Task: estimate the HSE06 on r²SCAN geometries result for a Zn atom (bonded to 4 O at 1.95 to 1.99 Å) in amorphous InGaZnO_x (In/Ga/Zn molar ratio 1/3/2) (defect-free, quenched sample 2) (remark: such values missed their lab check; a learned potential made the glass; the sign means little, as η is near 1).
Answer: ⁶⁷Zn quadrupole coupling constant (C_Q) -10.6 MHz

Task: estimate the LAK on r²SCAN geometries result for a Zn atom (bonded to 5 O; to 4 O without the defect; 3.52 Å from the defect) at an O vacancy (charge +2; the missing O was bonded to 1 Ga and 3 Zn; nearest metals Zn at 2.1 Å, Zn at 2.1 Å, Ga at 2.1 Å, Zn at 2.3 Å and Ga at 3.1 Å) in amorphous InGaZnO4 (remark: such values missed their lab check; a learned potential made the glass).
Answer: ⁶⁷Zn quadrupole coupling constant (C_Q) 16.3 MHz